Task: estimate the r2SCAN with semicore states result for an In atom (bonded to 5 O at 2.03 to 2.27 Å) in amorphous phase of In-Ga-Zn-O with 10:1:1 cation stoichiometry (no defects, quench #7) (remark: such values missed their lab check, which had only other elements; a learned potential made the glass).
Answer: quadrupole coupling C_Q of ¹¹⁵In 121 MHz

Task: estimate the LAK on r2SCAN geometries result for an In atom (bonded to 5 O and 1 H; to 5 O without the defect; 2.05 Å from the defect) at an O vacancy with one H 3.5 Å away (charge -1; as H on metal; the missing O was bonded to 3 In and 1 Zn; the metals nearest to the vacant site are In at 1.9 Å, In at 2.2 Å, In at 2.2 Å, In at 2.4 Å and Zn at 2.9 Å) in amorphous phase of In-Ga-Zn-O with 4:2:3 cation stoichiometry (remark: such values missed their lab check, which had only other elements; a learned potential made the glass; it may ionize in a larger cell; metals trap two of the electrons, and in HSE06 such forms are almost never as stable as charge +1).
Answer: quadrupole coupling C_Q of ¹¹⁵In 265 MHz

Task: estimate the LAK on r2SCAN geometries result for an In atom (bonded to 6 O; 3.56 Å from the defect) at interstitial H (charge +1; as a hydroxyl; nearest metals Ga at 2.6 Å, In at 2.7 Å, In at 2.7 Å, Ga at 3.0 Å and Zn at 3.4 Å) in glassy InGaZnO₄ (remark: such values missed their lab check, which had only other elements; a learned potential made the glass; includes a lasting rearrangement of the glass).
Answer: quadrupole coupling C_Q of ¹¹⁵In 79 MHz

Task: estimate the r2SCAN meta-GGA result for an In atom (bonded to 5 O; 3.81 Å from the defect) at interstitial H (charge -1; as a hydroxyl; nearest metals Zn at 2.3 Å, Zn at 2.4 Å, Zn at 2.5 Å, Zn at 2.5 Å and Zn at 2.5 Å) in amorphous indium zinc oxide with an atomic In:Zn ratio of 1:3 (remark: such values missed their lab check, which had only other elements; a learned potential made the glass; it may ionize in a larger cell; metals trap two of the electrons, and in HSE06 such forms are almost never as stable as charge +1).
Answer: quadrupole coupling C_Q of ¹¹⁵In 173 MHz and field-gradient asymmetry η 0.12

Q: What does r2SCAN with semicore states give for an In atom (bonded to 6 O at 2.08 to 2.31 Å) in amorphous indium zinc oxide with an atomic In:Zn ratio of 1:2 (no defects, quench #5) (remark: such values missed their lab check, which had only other elements; a learned potential made the glass)?
A: The quadrupole coupling C_Q of ¹¹⁵In is 216 MHz.

Task: estimate the r2SCAN meta-GGA result for an In atom (bonded to 6 O; 2.98 Å from the defect) at interstitial H (charge -1; as a hydroxyl; nearest metals Zn at 2.3 Å, Zn at 2.4 Å, Ga at 2.6 Å, In at 2.6 Å and In at 3.0 Å) in amorphous phase of In-Ga-Zn-O with 1:3:2 cation stoichiometry (remark: such values missed their lab check, which had only other elements; a learned potential made the glass; metals trap two of the electrons, and in HSE06 such forms are almost never as stable as charge +1).
Answer: quadrupole coupling C_Q of ¹¹⁵In -113 MHz and field-gradient asymmetry η 0.44

Q: What does HSE06 on r2SCAN geometries give for an In atom (bonded to 6 O; to 5 O without the defect; 2.61 Å from the defect) at interstitial H (charge -1; as a hydroxyl; nearest metals In at 2.6 Å, In at 2.8 Å, In at 2.8 Å, In at 2.8 Å and In at 3.2 Å) in amorphous In-Zn oxide (In:Zn = 2:1) (remark: such values missed their lab check, which had only other elements; a learned potential made the glass; it may ionize in a larger cell; metals trap two of the electrons, and in HSE06 such forms are almost never as stable as charge +1; includes a lasting rearrangement of the glass)?
A: The quadrupole coupling C_Q of ¹¹⁵In is 273 MHz.

Task: estimate the LAK on r2SCAN geometries result for an In atom (bonded to 5 O at 2.07 to 2.37 Å) in amorphous In-Zn oxide (In:Zn = 5:1) (defect-free, quenched sample 4) (remark: such values missed their lab check, which had only other elements; a learned potential made the glass).
Answer: quadrupole coupling C_Q of ¹¹⁵In -190 MHz

Q: What does r2SCAN with semicore states give for an In atom (bonded to 5 O at 2.04 to 2.36 Å) in amorphous phase of In-Ga-Zn-O with 5:1:3 cation stoichiometry (no defects, quench #6) (remark: such values missed their lab check, which had only other elements; a learned potential made the glass)?
A: The quadrupole coupling C_Q of ¹¹⁵In is -190 MHz.

Q: What does HSE06 on r2SCAN geometries give for an In atom (bonded to 6 O; 3.98 Å from the defect) at an O vacancy (charge +2; the missing O was bonded to 2 In, 1 Ga and 1 Zn; nearest metals In at 2.0 Å, Zn at 2.0 Å, In at 2.4 Å, Ga at 2.6 Å and Ga at 3.6 Å) in amorphous phase of In-Ga-Zn-O with 2:3:1 cation stoichiometry (remark: such values missed their lab check, which had only other elements; a learned potential made the glass)?
A: The quadrupole coupling C_Q of ¹¹⁵In is -166 MHz.

Task: estimate the r2SCAN meta-GGA result for an In atom (bonded to 6 O; 3.33 Å from the defect) at an O vacancy with one H 3.5 Å away (charge -1; as H on metal; the missing O was bonded to 1 Ga and 3 Zn; the metals nearest to the vacant site are Zn at 1.5 Å, Ga at 1.7 Å, Zn at 2.0 Å, In at 3.3 Å and Ga at 3.5 Å) in amorphous phase of In-Ga-Zn-O with 3:2:1 cation stoichiometry (remark: such values missed their lab check, which had only other elements; a learned potential made the glass; metals trap two of the electrons, and in HSE06 such forms are almost never as stable as charge +1).
Answer: quadrupole coupling C_Q of ¹¹⁵In 209 MHz and field-gradient asymmetry η 0.37

Q: What does HSE06 on r2SCAN geometries give for an In atom (bonded to 5 O and 1 H; to 6 O without the defect; 1.86 Å from the defect) at an O vacancy holding one H (charge +1; as H on metal; the missing O was bonded to 2 In and 2 Ga; nearest metals In at 1.9 Å, Ga at 2.0 Å, In at 2.1 Å, Ga at 2.9 Å and Ga at 3.6 Å) in amorphous In-Ga oxide (In:Ga = 2:1) (remark: such values missed their lab check, which had only other elements; a learned potential made the glass; includes a lasting rearrangement of the glass)?
A: The quadrupole coupling C_Q of ¹¹⁵In is 157 MHz.

Q: What does LAK on r2SCAN geometries give for an In atom (bonded to 4 O at 2.06 to 2.09 Å) in amorphous In-Ga-Zn oxide (In:Ga:Zn = 4:1:1) (defect-free, quenched sample 7) (remark: such values missed their lab check, which had only other elements; a learned potential made the glass)?
A: The quadrupole coupling C_Q of ¹¹⁵In is -164 MHz.

Q: What does LAK on r2SCAN geometries give for an In atom (bonded to 4 O at 2.02 to 2.13 Å) in glassy In₂O₃ (no defects, quench #6) (remark: such values missed their lab check, which had only other elements; a learned potential made the glass)?
A: The quadrupole coupling C_Q of ¹¹⁵In is 175 MHz.

Task: estimate the LAK on r2SCAN geometries result for an In atom (bonded to 6 O; 2.80 Å from the defect) at interstitial H (charge -1; as a hydroxyl; nearest metals In at 2.6 Å, In at 2.7 Å, Ga at 2.7 Å, In at 2.8 Å and In at 3.0 Å) in amorphous phase of In-Ga-Zn-O with 2:1:2 cation stoichiometry (remark: such values missed their lab check, which had only other elements; a learned potential made the glass; it may ionize in a larger cell; metals trap two of the electrons, and in HSE06 such forms are almost never as stable as charge +1; includes a lasting rearrangement of the glass).
Answer: quadrupole coupling C_Q of ¹¹⁵In -312 MHz

Q: What does r2SCAN meta-GGA give for an In atom (with a share of the trapped electrons; neighbours O at 2.07, 2.11, 2.21 and 2.64 Å; nearest metal In at 2.74 Å; 3.52 Å from the defect) at interstitial H (charge -1; as a hydroxyl; nearest metals Zn at 2.4 Å, Zn at 2.5 Å, Ga at 2.5 Å, In at 2.8 Å and Ga at 3.0 Å) in amorphous In-Ga-Zn oxide (In:Ga:Zn = 2:1:3) (remark: such values missed their lab check, which had only other elements; a learned potential made the glass; metals trap two of the electrons, and in HSE06 such forms are almost never as stable as charge +1; includes a lasting rearrangement of the glass)?
A: The quadrupole coupling C_Q of ¹¹⁵In is -294 MHz and the field-gradient asymmetry η is 0.85.